With hybrid DFT (HSE06), we obtain for Pb₅SnSe₆ (P2/m, #10) a calculated Eg of 0.46 eV.
Calculations on NbWMo₂S₈ (Pmm2, #25) (ε_biax = -3% in the (010) plane) with GFN1-xTB (tight binding) (remark: doubtful: it relaxed to a cell whose proportions differ from the given one's by over 8%) yield a mean atomic volume of 16.3 A^3/atom.